Simulation summary

* O at the (11-23)[1-100] symmetric tilt grain boundary in hcp Ru, one solute atom per 0.83 nm²: PBEsol (remark: the same calculation in r2SCAN missed its lab check) E_seg at the most stable segregation site, relative to an interstitial site in bulk Ru (negative if bound) -1.86 eV
* H at the coincidence interface of Ru(0001) with N-terminated WC-type TaN(0001), one solute atom per 1.01 nm², matched at 16:13 surface cells, rotated by 13.9°, TaN strained by 2.2% and 2.2%: PBEsol (remark: not checked against measurements; an idealized interface, with no sites tried inside the TaN) E_seg at the most stable segregation site, relative to an interstitial site in bulk Ru (negative if bound) 0.02 eV
* C at the Ru/Ti coincidence interface (Ru(0001) ∥ Ti(0001)), solute coverage 1 atom per 1.01 nm², 16:13 coincidence cell, 13.9° rotation, Ti strained 2.2% and 2.2%: RPBE (remark: not checked against measurements; an idealized interface, with no sites tried inside the Ti; a lower, rearranged form isn't counted) E_seg at the most stable segregation site, relative to an interstitial site in bulk Ru (negative if bound) -1.88 eV
* N at the Ru/TiN coincidence phase boundary, (0001) plane of Ru against the Ti-terminated (111) plane of TiN, one solute atom per 1.01 nm², with TiN strained 0.3% and 0.3% to fit a 16:13 surface-cell match at 13.9° rotation: r2SCAN (remark: not checked against measurements; an idealized interface, with no sites tried inside the TiN) E_seg at the most stable segregation site, relative to an interstitial site in bulk Ru (negative if bound) -3.03 eV
* N at the coincidence interface of Ru(0001) with N-terminated wurtzite AlN(000-1), one solute atom per 0.76 nm², matched at 4:3 surface cells, rotated by 30°, AlN strained by 0.5% and 0.5%: PBEsol (remark: not checked against measurements; an idealized interface, with no sites tried inside the AlN) E_seg at the most stable segregation site, relative to an interstitial site in bulk Ru (negative if bound) -0.43 eV
* C at the coincidence interface of Ru(0001) with β-Si3N4(0001), one solute atom per 1.58 nm², matched at 25:3 surface cells, rotated by 30°, Si3N4 strained by 2.6% and 2.6%: RPBE (remark: not checked against measurements; an idealized interface, with no sites tried inside the Si3N4) E_seg at the most stable segregation site, relative to an interstitial site in bulk Ru (negative if bound) -1.17 eV
* O-doped Ru(0001)/bilayer graphene coincidence interface, a single solute atom per 0.82 nm², 13:16 in-plane cell ratio, misoriented by 13.9°, graphene strained -1%/-1%: r²SCAN+rVV10 (remark: not checked against measurements; an idealized interface, with no sites tried inside the graphene) E_seg at the most stable segregation site, relative to an interstitial site in bulk Ru (negative if bound) -2.98 eV